DFT results

We ran DFT (r2SCAN) on a pair made of the O interstitial and F on the C site in 4H-carborundum (4H polytype, charge +1, Cs symmetry, atom: the defect's O, with 2 Si as neighbours) and found that its Si–O–Si valence angle is 151 deg.